r2SCAN with spin–orbit coupling predicts that electrons in Sr2CaS3 (P-3m1) has a maximum PF/τ at 300 K of 11 ×10¹⁰ W/(m K² s), a maximum PF/τ at 600 K of 30 ×10¹⁰ W/(m K² s) and a maximum PF/τ at 900 K of 53 ×10¹⁰ W/(m K² s).
r2SCAN with spin–orbit coupling predicts that p-type transport in Cu$_3$NbO$_4$ (I-42m, no. 121) (remark: The undoped crystal's own electrons and holes change the coefficient by 10 μV/K or more up to 10²¹ per cm³ at 300 K, up to 10²¹ at 600 K and up to 10²¹ at 900 K, and the second set's often at heavier doping and lower temperature too. Those values, of which some even have their sign reversed, hang on the overlap, and on giving electrons and holes the same relaxation time. r2SCAN can close a real gap. HSE06 gives these bands a gap of 1.35 eV) has a maximum PF/τ at 300 K of 13 ×10¹⁰ W/(m K² s) and a maximum PF/τ at 600 K of 3.0 ×10¹⁰ W/(m K² s).
HSE06 with spin–orbit coupling predicts that n-type carriers in Sn$_2$SiS$_4$ (P2$_1$/c, no. 14) has a maximum PF/τ at 300 K of 14 ×10¹⁰ W/(m K² s), a maximum PF/τ at 600 K of 31 ×10¹⁰ W/(m K² s) and a maximum PF/τ at 900 K of 40 ×10¹⁰ W/(m K² s).
r2SCAN with spin–orbit coupling gives n-type carriers in SrB$_6$ (strontium boride) (Pm-3m, no. 221) (remark: The undoped crystal's own electrons and holes change the coefficient by 10 μV/K or more up to 10¹⁹ per cm³ at 300 K, up to 10²⁰ at 600 K and up to 10²⁰ at 900 K, and the second set's often at heavier doping and lower temperature too. Those values, of which some even have their sign reversed, hang on the gap, and on giving electrons and holes the same relaxation time. r2SCAN usually makes a gap too narrow. HSE06 gives these bands a gap of 0.41 eV) a max. power factor/τ (Seebeck magnitude ≥ 100 μV/K, T = 300 K) of 6.3 ×10¹⁰ W/(m K² s), a max. power factor/τ (Seebeck magnitude ≥ 100 μV/K, T = 600 K) of 17 ×10¹⁰ W/(m K² s) and a max. power factor/τ (Seebeck magnitude ≥ 100 μV/K, T = 900 K) of 30 ×10¹⁰ W/(m K² s).
r2SCAN with spin–orbit coupling predicts that p-type transport in Ag$_3$BiCd$_2$O$_6$ (C2/m, no. 12) (remark: The undoped crystal's own electrons and holes change the coefficient by 10 μV/K or more up to 10²¹ per cm³ at 300 K, up to 10²¹ at 600 K and up to 10²¹ at 900 K, and the second set's often at heavier doping and lower temperature too. Those values, of which some even have their sign reversed, hang on the overlap, and on giving electrons and holes the same relaxation time. r2SCAN can close a real gap. HSE06 gives these bands a gap of 0.76 eV) has a maximum PF/τ at 300 K of 30 ×10¹⁰ W/(m K² s), a maximum PF/τ at 600 K of 44 ×10¹⁰ W/(m K² s) and a maximum PF/τ at 900 K of 40 ×10¹⁰ W/(m K² s).
HSE06 with spin–orbit coupling predicts that p-type transport in HT-clinoenstatite magnesium metasilicate has a maximum PF/τ at 300 K of 7.1 ×10¹⁰ W/(m K² s), a maximum PF/τ at 600 K of 11 ×10¹⁰ W/(m K² s) and a maximum PF/τ at 900 K of 11 ×10¹⁰ W/(m K² s).
HSE06 with spin–orbit coupling gives n-type carriers in Sr$_3$Ga$_2$P$_4$ (Pnnm, no. 58) a maximum PF/τ at 300 K of 11 ×10¹⁰ W/(m K² s), a maximum PF/τ at 600 K of 24 ×10¹⁰ W/(m K² s) and a maximum PF/τ at 900 K of 35 ×10¹⁰ W/(m K² s).
HSE06 with spin–orbit coupling predicts that electrons in Sr2Cu2ZrS5 (C2/m) has a maximum PF/τ at 300 K of 5.4 ×10¹⁰ W/(m K² s), a maximum PF/τ at 600 K of 16 ×10¹⁰ W/(m K² s) and a maximum PF/τ at 900 K of 24 ×10¹⁰ W/(m K² s).